DFT results

At the PBE+D3(BJ) level, a neutral N self-interstitial in ordered Ga0.2Al0.8N [C2/m] (supercell size: 30 atoms) shows a net magnetic moment of the simulation cell (spin only) of 1 μB and a maximum local spin moment of 0.280 μB.
At the PBE+D3(BJ) level, a neutral In vacancy in a sheet of BiInSe3 (supercell size: 20 atoms) shows a maximum local spin moment of 0.367 μB.